First-principles data

At the PET-OMat-S (machine-learned potential) level, the Fe-Co-Pb compound Fe14CoPb (Cmmm, No. 65) shows a lowest Γ-point phonon frequency excluding acoustic modes (imaginary reported as negative) of 67.60 cm⁻¹.
At the DD-r²SCANH level, C4H10Se (P1, No. 1) ((010) biaxial strain, ε_∥ = +1.5%, ε_⊥ = 0) shows a theoretical minimum vertical band gap of 6.723 eV.